First-principles data

We ran PBEsol on GaAlS3 in R-3 and found that its hole mass (harmonic mean over directions) is 0.601 m_e, its shear modulus (Hill average) is 40.66 GPa, its Young's modulus (Hill average) is 107.2 GPa, its elastic constant C11 is 169.6 GPa and its elastic constant C12 is 76.94 GPa. When the Nb-Cr-Co compound Nb2CrCo3 in P6_3/mmc, no. 194 is calculated with PBEsol, the formation energy is -0.2 eV per atom. When SrFeCO2 in P4/mmm, no. 123 (spin-polarized, FM) is calculated with LDA (remark: doubtful: it includes the strain energy of another functional's geometry), the formation energy is -1.0 eV per atom. When AuAlSSe in R3m is calculated with PBE, the density is 7.359 g/cm³, the mean distance to the nearest neighbour is 2.591 Å, the lattice constant a is 3.673 Å, the lattice constant c is 19.41 Å and the mean distance from the Al site to its 6 nearest neighbours is 2.538 Å. When the Mn-Ag compound MnAg in Pm-3m, no. 221 is calculated with r2SCAN (remark: not the ground state), the volume is 17 Å³ per atom. We ran PBEsol on the tantalum tungsten titanium nitride TaWTi2N4 in P3m1, no. 156 (+2.4% [0001] uniaxial strain) and found that its lattice constant a is 2.862 Å, its lattice constant c is 22.67 Å, its density is 10.67 g/cm³, its mean distance to the nearest neighbour is 2.167 Å, its shortest distance from Ta to its first shell of neighbours is 2.207 Å and its longest distance from Ta to its first shell of neighbours is 2.236 Å. When the strontium aluminum titanium oxide SrAl2TiO6 in P4/mmm, no. 123 is calculated with PBEsol, the electron effective mass is 0.88 electron masses. We ran LDA on P2WO6 in Cmce (remark: without LO-TO splitting) and found that its highest zone-center phonon is 1044 cm⁻¹. When ZrSi2O6 in C222, no. 21 is calculated with HSE06@PBE, the computed smallest direct gap is 7.012 eV. When a 2D form of chromium(III) chloride (with the lattice vectors of CrBr3) is calculated with HSEsol, the ionization energy is 8.7 eV. We ran LDA on the tantalum vanadium sulfide TaVS5 in I4mm, no. 107 (at a pressure of 1 GPa) and found that its volume is 29 Å³ per atom. We ran PBEsol on the Cu-Au-Al compound Cu2AuAl in F-43m, no. 216 and found that its formation energy is -0.2 eV per atom.